r2SCAN+rVV10 run on hydrogen-passivated silicon (001) surface with 2×1 periodicity, reaction SnCl4(g) + H* → SnCl3* + HCl(g) (exchange with a surface group; the two bonds swap partners) at a surface Si atom, cell cross-section 2.36 nm² parallel to the surface (remark: other bonds change too) finished: Sn-Si bond length of the newly formed bond in the product = 2.58 Å